Simulation summary

We ran WC on YNbO4 (I41/amd) (remark: doubtful: it includes the strain energy of another functional's geometry) and found that its formation energy per atom is -3.28 eV/atom. When Sc3Au2Zn3 (P-62m) is calculated with rev-vdW-DF2 (remark: doubtful: it includes the strain energy of another functional's geometry), the formation energy per atom is -0.55 eV/atom. When SrZrSeO6 (P312) is calculated with OFR2, the formation energy per atom is -2.15 eV/atom. When LiAlS2 (R-3m) is calculated with DFT-LDA (remark: doubtful: it includes the strain energy of another functional's geometry), the formation energy per atom is -1.39 eV/atom. We ran DFT (PBEsol) on HgMg3S4 (P-4m2) and found that its formation energy per atom is -1.10 eV/atom. When Ni2AuAl (P4/mmm) is calculated with OFR2, the formation energy per atom is -0.38 eV/atom. When CdGeAsSb (Cc) is calculated with optB88-vdW, the formation energy per atom is -0.02 eV/atom. When ZrGe2N4 (R3m) is calculated with DFT (PBEsol) (remark: doubtful: two programs disagree under PBEsol), the formation energy per atom is -0.48 eV/atom.